Crystal & Symmetry & Case & Method & Result \\
\hline
ScSbSeTe2 & - & sheet, +1% uniaxial strain along a shortest lattice vector & PET-MAD-S 1.6+D3(BJ) (machine-learned potential) & strain energy E$_s$ 0.543 meV per atom; uniaxial membrane stress (negative in compression) 0.608 N/m \\
CuSr$_2$SbO$_6$ & Fm-3m & +2% uniaxial strain along [001] & MACE-MPA-0 (machine-learned potential) & cell volume per atom 12.9 Å^3/atom \\
TiAgAl2 & P4/mmm & at 6 GPa & revPBE & electronic DOS in a window of about ±0.2 eV centered on the Fermi energy 0.475 states/eV per atom; average electron speed at the Fermi level 4.611 10⁵ m/s \\
GaBP$_2$ & P-6m2 & - & DFT (LDA) & min. optical phonon freq. at Γ (imag. as negative) -207.6 cm-1 \\